Simulation summary

Compound, Symmetry, Case, Theory, Result, measured
Cd2TeSe, P3m1, -, rev-vdW-DF2, ρ_calc 5.58 g cm⁻³, -
TiNiCuAl, F-43m, -, GGA-PBE, ρ_calc 6.18 g cm⁻³; decomposition energy ΔEd (compound minus competing phases) -14 meV atom⁻¹; crystal binding energy relative to isolated atoms 4.73 eV/atom; density of states at the Fermi level 0.50 per eV per atom, -
ZrMoP, P-62m, -, GGA-PBE, ρ_calc 7.53 g cm⁻³; decomposition energy ΔEd (compound minus competing phases) -60 meV atom⁻¹; crystal binding energy relative to isolated atoms 6.34 eV/atom; density of states at the Fermi level 0.43 per eV per atom, -
Sc3OsBe3Si2, P-62m, -, r²SCAN, ρ_calc 5.07 g cm⁻³; crystal binding energy relative to isolated atoms 4.99 eV/atom; density of states at the Fermi level 0.572 per eV per atom, -
Ti2ReB2, P4/mbm, -, r²SCAN, ρ_calc 9.06 g cm⁻³; decomposition energy ΔEd (compound minus competing phases) -64 meV atom⁻¹; crystal binding energy relative to isolated atoms 6.76 eV/atom; density of states at the Fermi level 0.21 per eV per atom, -
Be2(CO3)F2, Pba2, -, r²SCAN, ρ_calc 2.24 g cm⁻³; decomposition energy ΔEd (compound minus competing phases) 7 meV atom⁻¹; crystal binding energy relative to isolated atoms 5.78 eV/atom, -
β-SnS, Cmcm, -, GGA-PBE, ρ_calc 4.99 g cm⁻³; decomposition energy ΔEd (compound minus competing phases) 17 meV atom⁻¹; crystal binding energy relative to isolated atoms 3.55 eV/atom, "SnS (Pnma): cohesive energy 682 kJ/mol (heats of formation); SnS (herzenbergite, Pnma): density 5.197 g/cm³ (calculated from X-ray cell)"
Hf5Sn2Te2S10, C2/m, without spin polarization, r²SCAN+rVV10, ρ_calc 5.70 g cm⁻³; crystal binding energy relative to isolated atoms 5.42 eV/atom, -
Ba2ScAlTe3Se2, Cmc21, -, r²SCAN+rVV10, ρ_calc 5.16 g cm⁻³; crystal binding energy relative to isolated atoms 4.49 eV/atom, -
CsHgI2Br, Pbam, without spin polarization, r²SCAN+rVV10, ρ_calc 5.44 g cm⁻³; crystal binding energy relative to isolated atoms 2.18 eV/atom, -
ZrV2B6, P6/mmm, -, GGA-PBE, ρ_calc 5.52 g cm⁻³; decomposition energy ΔEd (compound minus competing phases) 31 meV atom⁻¹; crystal binding energy relative to isolated atoms 6.86 eV/atom; density of states at the Fermi level 0.33 per eV per atom, -
Dy2InGe2, P4/mbm, -, GGA-PBE, ρ_calc 8.45 g cm⁻³; decomposition energy ΔEd (compound minus competing phases) 8 meV atom⁻¹; density of states at the Fermi level 0.47 per eV per atom, -
4H-BaSrMn2O6, -, -, r²SCAN+U, ρ_calc 5.86 g cm⁻³; decomposition energy ΔEd (compound minus competing phases) 2 meV atom⁻¹, -
U2CN, I41/amd, -, GGA-PBE, ρ_calc 14.07 g cm⁻³; decomposition energy ΔEd (compound minus competing phases) -3 meV atom⁻¹; crystal binding energy relative to isolated atoms 7.14 eV/atom; density of states at the Fermi level 2.10 per eV per atom, -
cubic perovskite RbNiF3, -, -, r²SCAN+U, ρ_calc 4.92 g cm⁻³; decomposition energy ΔEd (compound minus competing phases) -26 meV atom⁻¹, "RbNiF3 (6H, P63/mmc): density 4.74 g/cm³ (powder, X-ray density, X-ray diffraction)"
KBPO4F, Cc, -, r²SCAN, ρ_calc 2.91 g cm⁻³; decomposition energy ΔEd (compound minus competing phases) -17 meV atom⁻¹; crystal binding energy relative to isolated atoms 5.46 eV/atom, -